Computed values

rev-vdW-DF2 gives SnReSe4 [P2/m] a density of states within about 0.2 eV of the Fermi energy of 0.656 states/eV per atom, a spin polarization near the Fermi level of 17.75 % and a max. atomic spin moment ms of 0.746 Bohr magnetons. PBEsol predicts that Mn2SbCl [P3m1] (constrained to the Mn2AsCl lattice) has a density of states within about 0.2 eV of the Fermi energy of 1.202 states/eV per atom, an average electron speed at the Fermi level of 1.240 10⁵ m/s, a spin polarization near the Fermi level of -49.59 % and a max. atomic spin moment ms of 3.708 Bohr magnetons. PBE gives Ni3PSn2Cl [R3m] (+2% uniaxial strain parallel to [11-20]) a density of states within about 0.2 eV of the Fermi energy of 0.489 states/eV per atom, a strain energy per atom of 1.374 meV atom⁻¹ and a uniaxial stress (tension positive) of 1.348 GPa. LDA predicts that HfTiW2Mo2 [Imm2] has a density of states within about 0.2 eV of the Fermi energy of 0.490 states/eV per atom.